{"formula": "MgSc2SnO6", "sg": "#164", "xc": "r2SCAN+D3(BJ)-ATM", "mean electron effective mass [electron masses]": 0.59}